We ran r2SCAN+D3(BJ) on a 2D form of HfVS2Se2 (C2/m) (1L nanosheet) (remark: doubtful: it includes the strain energy of another functional's geometry) and found that its ΔEf is -1.2 eV per atom.

When Ag3Ga2AlSe6 (I-4) is calculated with PET-OMat-S+D3(BJ) (machine-learned potential), the G_VRH is 12.97 GPa, the aggregate Young's modulus Y (VRH) is 36.18 GPa, the second-order elastic constant C11 is 73.78 GPa, the second-order elastic constant C12 is 52.60 GPa, the second-order elastic constant C13 is 50.83 GPa and the second-order elastic constant C33 is 61.79 GPa.

When Sn-site Al in SnWO5 (C2) (1 out of 4) is calculated with HSE, the computed HOMO-LUMO gap is 2.042 eV, the total spin magnetic moment of the cell is 1 Bohr magnetons and the max. atomic spin moment ms is 0.745 Bohr magnetons.

We ran r2SCAN+D3(BJ)-ATM+SOC on Pd8Al (I4/mmm) and found that its average DOS within approximately ±0.2 eV of the Fermi level is 1.027 states/eV per atom.

When Ti-site Li in NiAs-type TiS (1 out of 18) is calculated with PET-OMAD-S (machine-learned potential), the substitution energy E_sub is 0.7 eV.

We ran r²SCAN on Ba6Mg6AsP5H6 (P31m) and found that its V/N is 21 Å3/atom.

When the (100) face of LaCu2P2 (I4/mmm) (3.9 Å thick film) is calculated with r2SCAN+SOC, the surface energy γ is 1.0 J/m².

When Ti5NiSb3 (P63/mcm) is calculated with DFT-LDA, the average DOS within approximately ±0.4 eV of the Fermi level is 0.839 states/eV per atom.